Computed values

PBE+D3 run on P₂O₂F₄ in P2₁, No. 4 finished: magnetic moment = 0.00 μB per atom
r2SCAN+rVV10 run on Mn2Sc7S10 in C2/m finished: largest atomic moment = 4.19 μB, lead of parallel spins over the best other order = -11 meV per magnetic atom
r2SCAN run on Sn₃Ni₂Ac₁₂ in I4/mmm, No. 139 finished: volume = 36.9 Å³ per atom
r2SCAN+U run on CoRbO₂ in Pbca, No. 61 finished: formation energy = -1.39 eV per atom
PBE0 run on Li2LuScO4 in I-4m2 finished: theoretical band gap = 6.75 eV
r2SCAN+rVV10 run on indium(III) bromide (InBr₃) in C2/m, No. 12 finished: magnetic moment = 0.00 μB per atom
PBE run on InKIBr in P4/mmm, No. 123 finished: theoretical band gap = 1.65 eV
r2SCAN run on Al₄Mg₃Si₃N₁₀ in P1, No. 1 finished: electronic permittivity by r2SCAN = 4.16
PBEsol+DMFT at 600 K with a fixed double counting, paramagnetic run on Pd₂CoTe₄ in C2/m, No. 12, double counting: fixed, kelvin: 600 finished: paramagnet's gap by DMFT = 0.0 eV, mass enhancement by DMFT = 1.4, electronic heat capacity coefficient γ by DMFT, per formula unit = 16.3 mJ/(mol K²), paramagnet's largest lasting local moment along one axis by DMFT = 0.5 μB, largest instantaneous local moment along one axis by DMFT = 1.49 μB
r2SCAN run on Co₂Ni₃Zn₄Se₉ in C2, No. 5 finished: largest atomic moment = 2.22 μB, magnetisation = 0.00 T
r2SCAN run on PbGeAs₂O₈ in C2/m, No. 12 finished: formation energy = -1.48 eV per atom
r2SCAN+U run on Mg2NiIrO6 in R3 finished: largest atomic moment = 1.56 μB, magnetisation = 0.11 T